According to HSE06+D3(BJ), Zr2TiSnS2Se6 (Cm) (1 + 1 superlattice) has a computed bandgap of 0.35 eV.
According to HSE12s, Al2Np (P6/mmm) has a computed bandgap of 0.00 eV. When Al2Np (MgCu2 type, Fd-3m) is measured, the band gap is 0 eV (metallic, no gap).
At the hybrid DFT (HSE06) level, Hf6Ge2N (P-31m) shows a computed bandgap of 0.00 eV.
At the v2-sregTM level, Co4Si (I4/m) shows a computed bandgap of 0.00 eV.
At the DFT (LDA) level, Pt4WMo (Pmmm) (1/1 superlattice) shows a computed bandgap of 0.00 eV.
According to DFT-PBEsol, CuLiGeSe3 (P1) (1/1 superlattice) has a computed bandgap of 0.16 eV.
According to DFT (r2SCAN), AlScN2 (Pmc2_1) (remark: doubtful: it relaxed to a cell whose proportions differ from the given one's by over 8%) has a computed bandgap of 3.41 eV.
At the hybrid DFT (HSE06) level, La2AgAuIn6 (P4mm) (1 + 1 superlattice) shows a computed bandgap of 0.00 eV.
At the OFR2 level, GaAu3Ba (I4mm) shows a computed bandgap of 0.00 eV.
At the LDA (VWN) level, Zn5CdS6 (R3) shows a computed bandgap of 1.69 eV.
At the DFT-PBEsol level, PbAlAg2La (I4mm) (3/3 superlattice) shows a computed bandgap of 0.00 eV.
According to M08-HX, In2As2TeSSe4 (P3m1) (2/2 superlattice) has a computed bandgap of 2.48 eV.
At the hybrid DFT (HSE06) level, SnAu2Ag2GeO4 (P-1) (2/2 superlattice) shows a computed bandgap of 1.71 eV.
According to TASK, PbSe2 (I4/mcm) has a computed bandgap of 0.55 eV.
At the RS-DDH level, CdCaSi2O6 (P4/mmm) (1/1 superlattice) shows a computed bandgap of 5.11 eV.
According to hybrid DFT (HSE06), TaNbZn4Tl2 (P4/mmm) (1 + 1 superlattice) has a computed bandgap of 0.00 eV.